Ti-Ni-Zn compound Ti2Ni2Zn3 in #166, (10-11) facet, 10.7 Å thin film / r²SCAN / work function 3.35 eV
yttrium scandium selenide YScSe2 in #160, (11-20) facet, 5.7 Å thin film / PBEsol / work function 3.19 eV
Ti2BN in Cmcm, (100) surface, 4.7 Å film / LDA / work function 3.85 eV
Ta-Rh compound TaRh in #10, (001) facet, 11.3 Å thin film / r²SCAN / work function 4.47 eV
(10-10) Ca3Ag3AsSb2 surface in #189, 19.0 Å thin film / r2SCAN+D3(BJ) / work function 3.08 eV
(110) ordered Ba0.5Sr0.25Ca0.25 surface in #99, 16.9 Å thin film / HISS+SOC / work function 2.60 eV
SrScHfPt2 in I-4m2, (100) surface, 4.5 Å film / mBEEF / work function 3.02 eV
V-Mn-Ru compound V2MnRu3 in #123, (101) facet, 8.5 Å thin film / r²SCAN (remark: not the ground state) / work function 3.95 eV